Computed values

Within r²SCAN, the neutral Zr self-interstitial in Zr$_{2}$Ga in P6$_{3}$/mmc, no. 194 (36-atom simulation cell, Ga-rich chemical potentials) is found to have a defect formation energy of 5.30 eV.